DFT results

## Au4 Sc1 Y1 (C2/m, #12)
vdW-DF-cx results
volume: 19.1 A^3/atom

## Al9 Cu2 Sr1 (P6/mmm, #191)
HSE06 results
remark: without LO-TO splitting
highest Γ-point phonon frequency: 424 cm^-1

## C1 Ge8 Si1 (R3m, #160)
SCAN+rVV10 results
formation enthalpy: 0.28 eV atom⁻¹

## MgCd5S6 (Cm)
r²SCAN+rVV10 results
volume: 24.6 A^3/atom